DFT results

We ran DFT (r2SCAN) on tetragonal Pr3Si2 (space group P4/mbm, tetragonal) and found that its absorption of a small sphere in water (400 to 700 nm) is 17 μm²/μm³ and its absorption of a small sphere in water (700 to 1350 nm) is 6.3 μm²/μm³.